First-principles data

compound & symmetry & case & theory & formation energy from the elements [eV/atom] \\
\hline
Eu$_{3}$S$_{2}$F$_{4}$ & I4/mmm & - & r²SCAN & -3.40 \\
RbAuI$_{2}$ & I$\bar{4}$2d & - & GGA-PBE & -0.76 \\
Cs2Hg3Se4 & Ibam & - & GGA-PBE & -0.62 \\
Cs$_{2}$Pt & P6$_{3}$/mmc & - & GGA-PBE & 0.01 \\
Lu$_{3}$IrAu$_{2}$In$_{3}$ & P$\bar{6}$2m & non-spin-polarized & r²SCAN & -0.80 \\
LiCo$_{2}$TeO$_{6}$ & Fdd2 & - & r²SCAN+U & -1.38 \\
SrU$_{2}$Se$_{4}$ & I$\bar{4}$2d & - & GGA-PBE & -1.36 \\
Fe15Ni & R-3m & - & r²SCAN & -0.02 \\
cubic antiperovskite Na$_{3}$HTe & - & - & r²SCAN & -0.80 \\
KMo$_{2}$O$_{4}$ & P$\bar{1}$ & - & r²SCAN+rVV10 & -2.11 \\
Sr3N2Te & Pnma & - & r²SCAN & -1.08 \\
VWC2 & P3m1 & - & r²SCAN & -0.34 \\